Calculated properties

With PBEsol+DMFT at 600 K with no U on the anions, paramagnetic, from the conductivity under 0.5 eV, we obtain for Bi2FeO6 (space group P312, No. 149) (double counting: following, bands: pbesol, kelvin: 600, wavelength: 633) an effective plasma frequency ωp from the DMFT optical spectral weight below 0.5 eV of 1.81 eV. Calculations on AgRhS2 (space group R3m) with HSE06 with spin-orbit coupling where it matters, at 300 K yield a hole density-of-states effective mass (HSE06) of 2.39 m_0. Calculations on SrH2Cl4 (space group Fdd2, No. 43) with r2SCAN meta-GGA yield an E_f of -1.5 eV atom⁻¹. With r2SCAN meta-GGA, we obtain for strontium metavanadate (space group Pbcn, No. 60) an E_f of -2.8 eV atom⁻¹.